DFT results

Calculations on a vacancy of Si next to a vacancy of Si in diamond cubic Si (Fd-3m) (charge +1, spin 1/2, about C2h symmetry, nucleus: Si with 4 Si at 2.35 to 2.37 Å, 3.8 Å from the atom with the most spin, mean of 2 alike) with PBEsol on HSE06 geometries (remark: the ground state is unsure; not the lowest state that a search found; the isotropic part lacks core polarization) yield an isotropic ²⁹Si hyperfine coupling a of -17.3 MHz and an axial ²⁹Si hyperfine coupling b (A∥ = a + 2b) of -2.69 MHz.